Simulation summary

r2SCAN predicts that TaN [P-6m2, hexagonal] (structure type WC, compressive load ∥ [10-10], other σ<sub>ij</sub> = 0) has an initial modulus of elasticity of 595 GPa.